[revTPSS] orthorhombic TiTaSiGe (space group Pmmm), -4.5% biaxial strain in the (001) plane (remark: doubtful: the average over energy may be far from the value at the Fermi level itself, and can even change the other way): density of states within about 0.2 eV of the Fermi level = 0.505 states/eV per atom
[optB88-vdW] orthorhombic TaNb2N3 (space group Amm2): volume = 11.0 Å³ per atom